First-principles data

[RPBE] full-Heusler Pd2TiSn: E_form = -0.57 eV/atom